We ran PBE+U on Cs4K2Ni2O5 (space group C2/m) and found that its maximum spin magnetic moment on a single atom is 1.600 Bohr magnetons.